DFT results

1. hexagonal Ti3C2Si (space group P63/mmc, #194), biaxial ε∥ = +1.5%, (0001) plane: PBE density of states within about 0.4 eV of the Fermi level 0.317 states/eV per atom, energy relative to the unstrained cell 6.405 meV/atom, mean in-plane stress, positive in tension 5.674 GPa
2. orthorhombic IrHf2TaO8 (space group Cmm2, #35): MACE-MPA-0 (machine-learned potential) lowest optical phonon at the zone centre (negative if imaginary) 64.96 cm⁻¹
3. rhombohedral LiNbO3 (space group R3c, #161): mBJ (remark: doubtful) hole mass (harmonic mean over directions) 2.512 m_e
4. tetragonal Al3As2Sb (space group I-4m2, #119): PET-MAD-S 1.6 (machine-learned potential) elastic constant C44 46.61 GPa, Poisson's ratio (Hill average) 0.258, Vickers hardness (empirical estimate) 5.318 GPa, longitudinal speed of sound in a polycrystal 5.266 km/s, transverse speed of sound in a polycrystal 3.006 km/s, elastic Debye temperature 340.0 K
5. BaCaNb2O6 (space group P4/mmm), -1.5% biaxial strain in the (001) plane: revPBE (remark: doubtful) density of states within about 0.2 eV of the Fermi level 0.258 states/eV per atom
6. trigonal Cd4S3Te (space group P3m1, #156), biaxial ε∥ = -2.4%, (0001) plane: PBEsol volume 26 Å³/atom
7. monoclinic TaSnS4 (space group P2/m, #10): rev-vdW-DF2 volume 22 Å³/atom
8. rhombohedral Hf3W3Ga2 (space group R32, #155), biaxial ε∥ = +1%, (0001) plane: LAK density of states within about 0.2 eV of the Fermi level 0.855 states/eV per atom
9. orthorhombic SnGeSi2O8 (space group Pmmm, #47), biaxial ε∥ = +3%, (001) plane: PBEsol hole mass (harmonic mean over directions) 1.454 m_e, energy relative to the unstrained cell 33.00 meV/atom, mean in-plane stress, positive in tension 18.05 GPa
10. In2GaAs2Sb (space group P-3m1): optB88-vdW (remark: doubtful: it includes the strain energy of another functional's geometry) formation energy 0.0 eV/atom
11. BiScTe3, sheet: r2SCAN+D3(BJ) (remark: doubtful) ionization potential 5.0 eV
12. cubic LaB6 (space group Pm-3m, #221): PBEsol bulk modulus 181 GPa [observed: bulk modulus 173 GPa (CaB6 type)]